Calculated properties

orthorhombic Cu2 O3 Si1 (Cmc2₁, #36) by HSE06 => electron Fermi-surface complexity factor calculated with the HSE06 hybrid functional 1, smallest principal electron effective mass (HSE06) 0.56 m_e, maximum eigenvalue of the electron effective mass tensor at the HSE06 level 1.13 m_e, HSE06 minimum direct CB1–CB2 splitting near the CBM 2.16 eV, assured electron Fermi-surface complexity factor Nv*K* at the HSE06 level 1, assured DOS mass md* for electrons from HSE06 0.73 m_e